BaEu6H2Si3B6O26 (space group P6mm, No. 183) / r²SCAN / ΔH_f: -2.92 eV per atom